Compound  Space group  Theory  Mean density of states in a window of roughly ±0.4 eV centred on E_F [states/eV per atom]
YGeS  I4/mmm  LDA  0.384